1. clean (-111)-oriented monoclinic HfO2 surface, surface Hf atom (bonded to 6 O, and to Cl of the adsorbate; 1.3 Å below the adsorbate-free surface's top heavy atom; one of 4 alike) beside the adsorbed product of the step ZrCl4 → ZrCl3* + Cl*, adsorbed at an areal density of 0.76/nm²: HSE06 ΔSCF on r²SCAN+rVV10 geometries (remark: its lab check passed, but had no case like this; the product may have lower forms; less sure for a transition metal in a compound) hafnium 4f7/2 core-electron binding energy shift (ΔCEBE) from the same level in the substrate 0.19 eV